Simulation summary

r2SCAN meta-GGA run on tetragonal Mg3Pd2Sn (P4/mmm) finished: orbital-resolved DOS at EF for Pd 4d (eV⁻¹ per Pd atom) = 0.17, orbital-resolved DOS at EF for Sn 5s (eV⁻¹ per Sn atom) = 0.085, orbital-resolved DOS at EF for Sn 5p (eV⁻¹ per Sn atom) = 0.42
r2SCAN+rVV10 run on monoclinic Rb3NpCl7 (Cm) finished: saturation magnetisation μ_0M_s = 0.096 T
r2SCAN meta-GGA run on Ca2PdCu2 (Immm) finished: intraband plasma frequency = 4.95 eV, root mean square (RMS) electron velocity on the Fermi surface = 6.67 ×10⁵ m/s, resistivity–mean free path product (ρλ) = 13.8 ×10⁻¹⁶ Ω m², smallest principal plasma frequency = 4.21 eV, largest principal plasma frequency = 5.41 eV, resistivity–mean free path product along the best axis = 11.6 ×10⁻¹⁶ Ω m²
r2SCAN meta-GGA run on orthorhombic Mg2InVN4 (Pmn2_1) finished: enthalpy of formation = -0.89 eV per atom